| Crystal | Space group | Case | Functional | Remark | Result |
|---|---|---|---|---|---|
| MgZnO₂ | Pmmn | +1.5% biaxial strain in the (100) plane | rigid-ion Morse (force field) | - | elastic strain energy 4.563 meV atom⁻¹; half-trace of the in-plane stress tensor (compression negative) 5.134 GPa |
| Ag2AsS3 | Imm2 | -3% biaxial strain in the (100) plane | optB88-vdW | doubtful | elastic strain energy 8.562 meV atom⁻¹ |
| RbMgBi | P4/nmm | -1.5% biaxial strain in the (110) plane | DFT (PBEsol) | - | elastic strain energy 2.353 meV atom⁻¹; half-trace of the in-plane stress tensor (compression negative) -0.728 GPa |
| ZrSiC₂ | P3m1 | +2.4% biaxial strain in the (0001) plane | AM05 | - | elastic strain energy 8.932 meV atom⁻¹; half-trace of the in-plane stress tensor (compression negative) 4.571 GPa |
| W₃MoS₃Se₅ | P3m1 | +2% biaxial strain in the (0001) plane, other dimensions held | rVV10 | - | elastic strain energy 11.31 meV atom⁻¹; half-trace of the in-plane stress tensor (compression negative) 4.287 GPa |
| half-Heusler ScPdSb | F-43m | +0.5% biaxial strain in the (001) plane | vdW-DF-C09 | - | elastic strain energy 0.495 meV atom⁻¹; half-trace of the in-plane stress tensor (compression negative) 0.756 GPa |
| silica | P6₃22 | +1.6% uniaxial strain along [0001] | DFT (PBEsol) | - | elastic strain energy 2.713 meV atom⁻¹; uniaxial stress (+ tensile, − compressive) 3.453 GPa |
| AgHg2BSe4 | I-4 | +0.8% biaxial strain in the (001) plane | DFT (PBEsol) | - | elastic strain energy 0.522 meV atom⁻¹; half-trace of the in-plane stress tensor (compression negative) 0.441 GPa |
| SnSiC | P-3m1 | +1.5% uniaxial strain along [1-100] | hybrid DFT (HSE06) | - | elastic strain energy 2.523 meV atom⁻¹; uniaxial stress (+ tensile, − compressive) 3.022 GPa |
| K₂TlVSe₄ | I-42m | -2% uniaxial strain along [001] | DFT (PBEsol) | - | elastic strain energy 2.157 meV atom⁻¹; uniaxial stress (+ tensile, − compressive) -1.199 GPa |
| Sc₂CF₂ | R-3m | +2.25% biaxial strain in the (0001) plane, other dimensions held | rVV10 | - | elastic strain energy 12.14 meV atom⁻¹; half-trace of the in-plane stress tensor (compression negative) 6.223 GPa |
| NaAgF₂ | P2₁/m | +2% uniaxial strain along [100], other dimensions held | DFT (r2SCAN) | - | elastic strain energy 1.610 meV atom⁻¹; uniaxial stress (+ tensile, − compressive) 1.849 GPa |
| WInO₄ | Cmmm | +3% biaxial strain in the (001) plane | hybrid DFT (HSE06) | - | elastic strain energy 22.64 meV atom⁻¹; half-trace of the in-plane stress tensor (compression negative) 10.01 GPa |
| In₄GaPAs₄ | Imm2 | -2.4% uniaxial strain along [010] | DFT (PBEsol) | - | elastic strain energy 3.892 meV atom⁻¹; uniaxial stress (+ tensile, − compressive) -1.998 GPa |
| Mg₂SSe | R-3m | -1% biaxial strain in the (0001) plane | DFT (PBEsol) | - | elastic strain energy 1.865 meV atom⁻¹; half-trace of the in-plane stress tensor (compression negative) -1.587 GPa |
| Ge₇C | Amm2 | -0.8% biaxial strain in the (001) plane | PET-MAD-S 1.6 (machine-learned potential) | - | elastic strain energy 1.071 meV atom⁻¹; half-trace of the in-plane stress tensor (compression negative) -1.096 GPa |
| LiO | C2/m | -3.6% uniaxial strain along [010], other dimensions held | DFT (r2SCAN) | - | elastic strain energy 6.261 meV atom⁻¹; uniaxial stress (+ tensile, − compressive) -5.169 GPa |
| Ta₅Rh | P4/mmm | -2% biaxial strain in the (001) plane | HSE12 | doubtful | elastic strain energy 13.00 meV atom⁻¹ |
| nickel carbide | R-3c | -1% biaxial strain in the (10-10) plane | PET-OMAD-S (machine-learned potential) | - | elastic strain energy 1.579 meV atom⁻¹; half-trace of the in-plane stress tensor (compression negative) -2.653 GPa |
| AgCuCdSiSe4 | I-4 | +1.2% uniaxial strain along [110] | DFT (r2SCAN) | - | elastic strain energy 0.628 meV atom⁻¹; uniaxial stress (+ tensile, − compressive) 0.695 GPa |
| Mg₄SSe₃ | Pm-3m | -1% uniaxial strain along [001] | vdW-DF2 | - | elastic strain energy 0.570 meV atom⁻¹; uniaxial stress (+ tensile, − compressive) -0.862 GPa |
| wurtzite ZnO | P63mc | +1.6% biaxial strain in the (11-20) plane, other dimensions held | DFT (PBEsol) | - | elastic strain energy 4.401 meV atom⁻¹; half-trace of the in-plane stress tensor (compression negative) 4.838 GPa |
| wurtz-stannite MgCu₂SiSe₄ | - | -1.2% uniaxial strain along [010] | DFT (PBEsol) | - | elastic strain energy 0.628 meV atom⁻¹; uniaxial stress (+ tensile, − compressive) -0.775 GPa |
| Sc₄HfTiIn₆ | I4/mmm | +0.75% biaxial strain in the (001) plane | PET-OMat-S (machine-learned potential) | - | elastic strain energy 0.705 meV atom⁻¹; half-trace of the in-plane stress tensor (compression negative) 0.571 GPa |
| MgCdSSe | P3m1 | -1% biaxial strain in the (0001) plane | DFT (r2SCAN) | - | elastic strain energy 1.619 meV atom⁻¹; half-trace of the in-plane stress tensor (compression negative) -0.927 GPa |
| GaAl3N3P | Amm2 | -1.5% uniaxial strain along [010] | DFT (r2SCAN) | - | elastic strain energy 2.212 meV atom⁻¹; uniaxial stress (+ tensile, − compressive) -3.653 GPa |
| In₄AlSb₅ | I-4m2 | +0.75% shear strain between [110] and [001] | PET-OMat-S+D3(BJ) (machine-learned potential) | - | elastic strain energy 0.176 meV atom⁻¹; shear stress component 0.206 GPa |
| 3R-molybdenum diselenide | R3m | +2.4% biaxial strain in the (0001) plane, other dimensions held | vdW-DF-cx | - | elastic strain energy 16.13 meV atom⁻¹; half-trace of the in-plane stress tensor (compression negative) 4.976 GPa |
| Lu₂RuNi₃ | R-3m | -1.2% biaxial strain in the (10-10) plane | PET-OMat-S (machine-learned potential) | - | elastic strain energy 3.194 meV atom⁻¹; half-trace of the in-plane stress tensor (compression negative) -2.828 GPa |
| BaLa₂SnO₆ | R3 | +3% uniaxial strain along [0001] | DFT (r2SCAN) | - | elastic strain energy 3.191 meV atom⁻¹; uniaxial stress (+ tensile, − compressive) 2.051 GPa |
| Cs₃RbBr₄ | Cmmm | +2% uniaxial strain along [001] | DFT (PBEsol) | - | elastic strain energy 0.599 meV atom⁻¹; uniaxial stress (+ tensile, − compressive) 0.216 GPa |
| Ga₄N₃As | P3m1 | +1.5% uniaxial strain along [1-100] | PET-MAD-S 1.6 (machine-learned potential) | - | elastic strain energy 1.441 meV atom⁻¹; uniaxial stress (+ tensile, − compressive) 2.251 GPa |